DFT results

formula  system  theory  remark  result
a-In–Ga–Zn–O with cation ratio In:Ga:Zn = 2:2:1  O atom (bonded to 1 In and 2 Ga; 2.82 Å from the defect) at interstitial H (charge -1; as a hydroxyl; nearest metals Ga at 2.3 Å, In at 2.6 Å, In at 2.7 Å, Ga at 2.7 Å and In at 2.9 Å)  r2SCAN  such values missed their lab check; a learned potential made the glass; the structure isn't a minimum in HSE06; metals trap two of the electrons, and in HSE06 such forms are almost never as stable as charge +1  ¹⁷O QCC (C_Q) 5.06 MHz; quadrupolar asymmetry 0.80
low-density a-InGaZnO4 (ρ = 5.53 g/cm³)  O atom (bonded to 1 Ga and 2 Zn; 3.19 Å from the defect) at an O vacancy holding one H (charge +1; as H on metal; the missing O was bonded to 1 Ga and 2 Zn; nearest metals Zn at 2.1 Å, Ga at 2.2 Å, Zn at 2.5 Å, Zn at 3.3 Å and Ga at 3.8 Å)  HSE06 on r2SCAN geometries  such values missed their lab check; a learned potential made the glass; includes a lasting rearrangement of the glass  ¹⁷O QCC (C_Q) 5.50 MHz
a-In–Ga–Zn–O with cation ratio In:Ga:Zn = 2:3:1  O atom (bonded to 2 In and 1 Ga at 1.84 to 2.10 Å), defect-free, quenched sample 2  r2SCAN with semicore states  such values missed their lab check; a learned potential made the glass  ¹⁷O QCC (C_Q) 4.90 MHz
glassy Ga2O3  O atom (bonded to 3 Ga; 3.51 Å from the defect) at an O vacancy holding one H (charge -1; as H on metal; the missing O was bonded to 4 Ga; nearest metals Ga at 1.2 Å, Ga at 1.5 Å, Ga at 3.2 Å, Ga at 3.4 Å and Ga at 3.4 Å)  r2SCAN  such values missed their lab check; a learned potential made the glass; metals trap two of the electrons, and in HSE06 such forms are almost never as stable as charge +1  ¹⁷O QCC (C_Q) 4.13 MHz; quadrupolar asymmetry 0.24
amorphous indium gallium oxide with an atomic In:Ga ratio of 3:1  O atom (bonded to 3 In and 1 Ga; 2.84 Å from the defect) at an O vacancy (charge 0; the missing O was bonded to 1 In and 2 Ga; nearest metals Ga at 1.6 Å, Ga at 1.9 Å, In at 2.0 Å, Ga at 3.2 Å and In at 3.2 Å)  r2SCAN  such values missed their lab check; a learned potential made the glass  ¹⁷O QCC (C_Q) -2.12 MHz; quadrupolar asymmetry 0.35
a-In–Ga–Zn–O with cation ratio In:Ga:Zn = 2:1:1  O atom (bonded to 2 In and 1 Ga at 1.88 to 2.20 Å), defect-free, quenched sample 2  r2SCAN with semicore states  such values missed their lab check; a learned potential made the glass  ¹⁷O QCC (C_Q) 5.35 MHz
amorphous In-Ga-Zn oxide (In:Ga:Zn = 1:3:2)  O atom (bonded to 2 Ga and 1 Zn; to 3 Ga and 1 Zn without the defect; 3.03 Å from the defect) at an O vacancy holding one H (charge -1; as H on metal; the missing O was bonded to 2 In, 1 Ga and 1 Zn; nearest metals In at 2.0 Å, In at 2.2 Å, Ga at 2.2 Å, Zn at 2.3 Å and Ga at 3.5 Å)  r2SCAN  such values missed their lab check; a learned potential made the glass; metals trap two of the electrons, and in HSE06 such forms are almost never as stable as charge +1  ¹⁷O QCC (C_Q) -4.24 MHz; quadrupolar asymmetry 0.48
a-In–Ga–Zn–O with cation ratio In:Ga:Zn = 1:2:1  O atom (bonded to 2 Ga and 1 Zn at 1.84 to 2.05 Å), defect-free, quenched sample 4  HSE06 on r2SCAN geometries  such values missed their lab check; a learned potential made the glass  ¹⁷O QCC (C_Q) 5.30 MHz
amorphous In-Zn oxide (In:Zn = 1:3)  O atom (bonded to 1 In and 3 Zn; 3.43 Å from the defect) at an O vacancy (charge 0; the missing O was bonded to 3 In and 1 Zn; nearest metals In at 2.0 Å, In at 2.0 Å, In at 2.7 Å, Zn at 2.7 Å and Zn at 2.9 Å)  r2SCAN  such values missed their lab check; a learned potential made the glass; it may ionize in a larger cell  ¹⁷O QCC (C_Q) 3.98 MHz; quadrupolar asymmetry 0.40
amorphous In-Ga-Zn oxide (In:Ga:Zn = 5:1:3)  O atom (bonded to 1 In and 3 Zn at 2.04 to 2.12 Å), defect-free, quenched sample 3  r2SCAN  such values missed their lab check; a learned potential made the glass  ¹⁷O QCC (C_Q) 2.17 MHz; quadrupolar asymmetry 0.57
amorphous indium zinc oxide with an atomic In:Zn ratio of 5:1  O atom (bonded to 3 In at 2.05 to 2.17 Å), defect-free, quenched sample 1  r2SCAN with semicore states  such values missed their lab check; a learned potential made the glass  ¹⁷O QCC (C_Q) -4.58 MHz
amorphous In-Ga-Zn oxide (In:Ga:Zn = 3:1:2)  O atom (bonded to 3 In; to 4 In without the defect; 3.62 Å from the defect) at an O vacancy (charge 0; the missing O was bonded to 3 In; nearest metals In at 1.8 Å, In at 1.8 Å, In at 2.1 Å, Ga at 3.6 Å and Zn at 3.7 Å)  LAK on r2SCAN geometries  such values missed their lab check; a learned potential made the glass  ¹⁷O QCC (C_Q) 2.87 MHz
a-In–Ga–Zn–O with cation ratio In:Ga:Zn = 2:1:2  O atom (bonded to 2 In and 1 Zn; 3.45 Å from the defect) at an O vacancy (charge +2; the missing O was bonded to 3 In and 1 Zn; nearest metals In at 2.1 Å, Zn at 2.1 Å, In at 2.3 Å, In at 2.7 Å and In at 3.3 Å)  LAK on r2SCAN geometries  such values missed their lab check; a learned potential made the glass  ¹⁷O QCC (C_Q) 4.67 MHz
glassy In2O3  O atom (bonded to 3 In; 2.87 Å from the defect) at an O vacancy (charge 0; the missing O was bonded to 3 In; nearest metals In at 1.5 Å, In at 2.0 Å, In at 2.3 Å, In at 3.4 Å and In at 3.6 Å)  r2SCAN  such values missed their lab check; a learned potential made the glass; it may ionize in a larger cell  ¹⁷O QCC (C_Q) 5.36 MHz; quadrupolar asymmetry 0.18
amorphous indium zinc oxide with an atomic In:Zn ratio of 1:5  O atom (bonded to 3 In and 1 Zn; 3.51 Å from the defect) at an O vacancy (charge 0; the missing O was bonded to 1 In and 3 Zn; nearest metals Zn at 1.6 Å, Zn at 1.7 Å, In at 2.2 Å, Zn at 2.6 Å and Zn at 3.1 Å)  HSE06 on r2SCAN geometries  such values missed their lab check; a learned potential made the glass  ¹⁷O QCC (C_Q) 3.28 MHz
amorphous In-Ga-Zn oxide (In:Ga:Zn = 3:1:1)  O atom (bonded to 2 In and 1 Ga; 2.56 Å from the defect) at an O vacancy holding one H (charge -1; as H on metal; the missing O was bonded to 3 In; nearest metals In at 1.8 Å, In at 1.9 Å, In at 2.1 Å, Ga at 3.5 Å and In at 3.7 Å)  LAK on r2SCAN geometries  such values missed their lab check; a learned potential made the glass; it may ionize in a larger cell; metals trap two of the electrons, and in HSE06 such forms are almost never as stable as charge +1  ¹⁷O QCC (C_Q) 4.96 MHz